r²SCAN predicts that the Li_Ni defect in Pt3NiAl4 (R3) (1 in every 4 substituted) has a density of states within about 0.4 eV of the Fermi level of 0.142 states/eV per atom.
HSE06@PBE predicts that the (010) surface of SnGeSTe (Cm) (8.4 Å film) has an ionization potential of 5.03 eV.
SevenNet-0 (machine-learned potential) predicts that ordered InP0.5Sb0.5 (R3m) has a lowest optical phonon at the zone centre (negative if imaginary) of 42.72 cm⁻¹.
PBEsol gives the neutral Nb_S defect in a sheet of niobium(IV) sulfide (36-atom simulation cell) (remark: doubtful) a work function of 5.22 eV.